monoclinic AgCrTe4 (P2/m, No. 10) / r²SCAN+rVV10 / elastic constant C46: -5.0 GPa
Cs3ZrF7 (Cm) / r²SCAN / valence-band hole effective mass at an angle of 2° to the reciprocal axis c*: 23 m₀ / b-axis hole mass mh,b: 30 m₀